Simulation summary

HSE06 predicts that the Zr_Al[0] defect (site 1 of 8) in tetragonal Zr3NbAl12 (space group P4mm) (64-atom simulation cell) has a density of states within about 0.4 eV of the Fermi energy of 0.259 states/eV per atom.
r2SCAN gives Sn2Si6C2Ge5P (space group Cm) (middle pair) a density of states within about 0.4 eV of the Fermi energy of 0.144 states/eV per atom and an energy change ΔE on forming the pair from isolated defects of 0.050 eV.
HSE06 gives the Re_Pt defect in hexagonal Pt2Si3 (space group P6_3/mmc) (Re doping level: 6.25%) a density of states within about 0.4 eV of the Fermi energy of 0.225 states/eV per atom.
HSEsol gives a neutral Pt-on-Fe antisite (next to 4 Co and 10 Fe) in Fe9Co2Pt (space group P4/mmm) (24-atom cell) a density of states within about 0.4 eV of the Fermi energy of 0.318 states/eV per atom, a spin polarisation near the Fermi level of -32.10 %, a total spin magnetic moment of the cell of 59.28 μ_B and a largest local spin magnetic moment μ_spin of 3.213 μ_B.
r2SCAN predicts that Ti substituting for Cr (6-fold site) in Nb3Cr3C (space group Fd-3m) (1 in 12) (remark: doubtful: the average over energy may be far from the value at the Fermi level itself, and can even change the other way) has a density of states within about 0.4 eV of the Fermi energy of 0.690 states/eV per atom.
PBEsol predicts that the Ga_Sb defect (8-fold site) in hexagonal La3TiSb5 (space group P6_3/mcm) (1 of 20 replaced) has a density of states within about 0.4 eV of the Fermi energy of 0.439 states/eV per atom.
LDA predicts that cubic Fe2AlSi (space group Pm-3m) has a density of states within about 0.4 eV of the Fermi energy of 0.847 states/eV per atom.
PBEsol predicts that the Sb_Si defect in trigonal Fe2Si (space group P-3m1) (1 of 12 replaced) has a density of states within about 0.4 eV of the Fermi energy of 0.696 states/eV per atom, a spin polarisation near the Fermi level of 20.44 %, a total spin magnetic moment of the cell of 25.12 μ_B and a largest local spin magnetic moment μ_spin of 2.591 μ_B.